First-principles data

When an O atom (bonded to 2 In and 2 Zn; 3.12 Å from the defect) at interstitial H (charge -1; as H on metal; nearest metals In at 1.8 Å, Zn at 2.0 Å, Ga at 2.9 Å, Ga at 3.0 Å and Ga at 3.2 Å) in InGaZnO<sub>4</sub> (amorphous) is calculated with HSE06 on r2SCAN geometries (remark: such values missed their lab check; a learned potential made the glass; usually not the lowest form at this charge; includes a lasting rearrangement of the glass), the ¹⁷O C_Q is 1.37 MHz.